1. IrCu2 (P-3m1): r2SCAN meta-GGA density of electronic states at ε$_{F}$ 0.65 per eV per atom